α-cristobalite SiO2(101) with 4.9 single silanols per nm², reaction O-Hf(NEt2)3* + H → O-Hf(NEt2)2* + HNEt2 (ligand's removal by a hydrogen atom; following O-H* + Hf(NEt2)4 → O-Hf(NEt2)3* + HNEt2; the grafted Hf is bonded to one O and one OH of the surface), 1.63 nm² cell
functional: transition-state theory on ωB97M-V//r2SCAN+rVV10
remark: not checked against measurements; a lower path may exist
log10 of the rate of crossing the barrier in s⁻¹ (from the gas at 1 Torr, per free site, 100 °C): -1.4
log10 of the rate of crossing the barrier in s⁻¹ (from the gas at 1 Torr, per free site, 200 °C): 0.0
log10 of the rate of crossing the barrier in s⁻¹ (from the gas at 1 Torr, per free site, 300 °C): 0.9
log10 of the rate of crossing the barrier in s⁻¹ (from the gas at 1 Torr, per free site, 400 °C): 1.5